Computed values

Within PBEsol+SOC, LuNiF$_6$ [R$\bar{3}$] is found to have a density of states within about 0.2 eV of the Fermi energy of 0.505 states/eV per atom, a largest atomic spin magnetic moment of 0.825 Bohr magnetons and a largest single-atom μ$_{orb}$ (magnitude) of 0.053 Bohr magnetons. Hf$_2$Zr$_2$CN$_3$ [P4mm] was studied in DFT-HSE06, where its theoretical band gap E$_g$ equals 0.00 eV. B4N2AsP [Pm] (at 3 GPa) was studied in DFT-PBEsol, where its volume per atom equals 8.8 Å³ per atom. B5N2P2As [I-4m2] (-2% uniaxial strain along [001]) was studied in DFT-PBEsol, where its min. optical phonon freq. at Γ (imag. as negative) equals 170.3 cm⁻¹. Within DFT-HSE06, HgV2O6 [Amm2] is found to have a theoretical band gap E$_g$ of 2.84 eV. Within HLE16, SrTiO$_3$ [P2$_1$/m] (-3% uniaxial strain along [001]) is found to have an average ε$_∞$ of 3.249 and a polarization-averaged long-wavelength refractive index of 1.803. Experimentally, unstrained SrTiO3 (Pm-3m) has an electronic permittivity of 6.1 (from refractive index squared). Experimentally, unstrained SrTiO3 (phase not stated) has a refractive index of 2.38 (4.2 to 300 K). Within PET-OMAD-S (machine-learned potential), Sc$_2$AuIn [P4/mmm] (at 1 GPa) (remark: without LO-TO splitting) is found to have a highest optical phonon frequency at Γ of 229 cm⁻¹. MgCu$_2$PbTe$_4$ [I$\bar{4}$2m] was studied in PET-OMat-S (machine-learned potential), where its min. optical phonon freq. at Γ (imag. as negative) equals 40.73 cm⁻¹. Ba$_2$RuInO$_6$ [Fm$\bar{3}$m] (+1.5% biaxial strain in the (111) plane, other dimensions held) was studied in B1WC (remark: not the ground state), where its theoretical band gap E$_g$ equals 2.09 eV. LuNbO$_4$ [F$\bar{4}$3m] was studied in PBEsol+D3(BJ)-ATM, where its min. optical phonon freq. at Γ (imag. as negative) equals 26.89 cm⁻¹, its average ε$_∞$ equals 2.386, its polarization-averaged long-wavelength refractive index equals 1.545 and its birefringence Δn (n$_e$ − n$_o$) equals 0.000. V$_2$Al [Cmcm] (at 3 GPa) was studied in DFT (LDA), where its density of states within about 0.2 eV of the Fermi energy equals 0.908 states/eV per atom. Within PBEsol on HSE06 bands + SOC, chalcopyrite AgGaSe2 [I-42d] is found to have a directionally averaged electron mobility at 300 K of 967.3 cm²/(V s), an electron mobility in the ab plane at 300 K of 938.4 cm²/(V s), an electron mobility along the c axis at 300 K of 1025 cm²/(V s), a μ$_p$ at 300 K (isotropic average) of 93.19 cm²/(V s), a mobility of holes parallel to the basal plane at T = 300 K of 75.11 cm²/(V s) and a c-axis μ$_p$ at 300 K of 129.3 cm²/(V s). Within DFT-r2SCAN, ZrTaZn4 [F-43m] (remark: without LO-TO splitting) is found to have a highest optical phonon frequency at Γ of 302 cm⁻¹. Cs$_2$NaAlBr$_6$ [Fm$\bar{3}$m] was studied in r2SCAN+D3(BJ), where its static dielectric constant equals 7.0. YCo$_4$Sn [Cmmm] was studied in PET-OMat-S (machine-learned potential), where its volume per atom equals 15.5 Å³ per atom. CuPd$_2$In [Fm$\bar{3}$m] (on the lattice of HfPd2In) was studied in DFT (LDA), where its density of states within about 0.2 eV of the Fermi energy equals 0.444 states/eV per atom and its Fermi velocity averaged over the Fermi surface equals 7.592 10⁵ m/s.